{"compound": "one Si atom on freestanding graphene bearing a divacancy whose 4 pore-rim carbon atoms have been exchanged for N", "method": "rev-vdW-DF2 on r2SCAN+rVV10 geometries", "remark": "barely checked against measurements", "binding energy at the most stable site (relative to the free atom, positive if bound) [eV]": 6.69, "deepest-site energy with respect to the adsorbed atom on the undefected layer [eV]": -6.00}